Simulation summary

At the DFT-HSE06 level, Cd2HgZnS4 in R3m (+2% uniaxial strain along [1-100]) shows an a-axis lattice constant of 4.135 Å, a cell parameter along the c axis of 40.04 Å, a crystallographic density D_x of 5.280 g/cc, a mean distance to the closest neighbouring atom of 2.475 Å, a d_min(Cd–first shell) of 2.531 Å and a longest Cd bond length in the first coordination shell of 2.548 Å.

At the WC level, ordered YIn0.5Al0.5N2 in P3m1 shows an atomic volume of 16 Å^3/atom.

At the DFT-r2SCAN level, Sn2S3Se in Ima2 (-3% biaxial strain in the (001) plane, other dimensions held) shows an energy relative to the unstrained structure of 15.73 meV/atom and an avg. in-plane stress (+ = tension) of -3.657 GPa.

According to BEEF-vdW, TaNbCSe2 in C2/m has a heat of formation of -0.8 eV/atom.

According to DFT-PBEsol, ordered PbSe0.5S1.5 in Pm (remark: doubtful) has a direction-averaged optical dielectric constant of 11.70 and an orientationally averaged refractive index in the long-wavelength limit of 3.420.

According to DFT-HSE06, BaAl2Zn2 in I4/mmm has a density of states N(E) averaged over approximately E_F ± 0.2 eV of 0.353 states/eV per atom, a Voigt–Reuss–Hill shear modulus of 33.00 GPa, a Hill-averaged Young's modulus of 80.99 GPa, a C11 of 99.00 GPa, a C12 of 9.22 GPa and a C13 of 38.39 GPa.

At the DFT-r2SCAN level, SrLaPt2Sb2 in P-3m1 shows a density of states N(E) averaged over approximately E_F ± 0.2 eV of 0.315 states/eV per atom.

According to rMS-RPBEl, GaAl4BP6 in Cm has an atomic volume of 19 Å^3/atom.

According to DFT-r2SCAN, Ca3CuAl3Si2 in P-62m has an atomic volume of 20 Å^3/atom.

According to WC, Zr3Se2S in R32 has a heat of formation of -1.6 eV/atom.

According to DFT (LDA), Li2KInCl6 in R-3 (remark: doubtful: it includes the strain energy of another functional's geometry) has a heat of formation of -1.8 eV/atom.

At the DFT-HSE06 level, ordered Mg0.5Zn0.5SnSb2 in I-4 (at 4.5 GPa) shows an atomic volume of 30 Å^3/atom.